TaNb₃P₈ [P1, No. 1], +3.6% biaxial strain in the (001) plane, other dimensions held by GAM (remark: doubtful: it relaxed to a cell whose proportions differ from the given one's by over 8%) → energy relative to the unstrained cell 33.02 meV/atom, mean in-plane stress, positive in tension 9.479 GPa
barium metaniobate [Pmma, No. 51], +2.4% biaxial strain in the (001) plane, other dimensions held by DFT (r2SCAN) → energy relative to the unstrained cell 16.98 meV/atom, mean in-plane stress, positive in tension 8.024 GPa
delafossite LaCuO₂ [R3̄m, No. 166], -1.6% biaxial strain in the (10-10) plane by DFT (r2SCAN) → energy relative to the unstrained cell 5.738 meV/atom, mean in-plane stress, positive in tension -3.232 GPa
BaPbAl₄S₈ [P422, No. 89], +3% biaxial strain in the (100) plane, other dimensions held by DFT-PBEsol → energy relative to the unstrained cell 12.75 meV/atom, mean in-plane stress, positive in tension 2.782 GPa
BWO [Aea2, No. 41], -1.5% biaxial strain in the (001) plane by PET-OMat-S (machine-learned potential) → energy relative to the unstrained cell 3.983 meV/atom, mean in-plane stress, positive in tension -2.962 GPa
TiCo5 [Cm], +1.5% biaxial strain in the (010) plane by MACE-MPA-0 (machine-learned potential) → energy relative to the unstrained cell 4.181 meV/atom, mean in-plane stress, positive in tension 3.845 GPa
ZnAl4As4S [R3m], -3.6% biaxial strain in the (0001) plane, other dimensions held by MACE-MPA-0+D3(BJ) (machine-learned potential) → energy relative to the unstrained cell 36.72 meV/atom, mean in-plane stress, positive in tension -7.852 GPa
Cu₃Ni₃Sn₂ [Pm, No. 6], -2.4% biaxial strain in the (010) plane by PET-MAD-S 1.6 (machine-learned potential) → energy relative to the unstrained cell 12.32 meV/atom, mean in-plane stress, positive in tension -6.619 GPa